monoclinic ordered Sn0.5Ge0.5S0.5Se0.5 (space group Pm) by rev-vdW-DF2 -> average volume per atom 24 Å³ per atom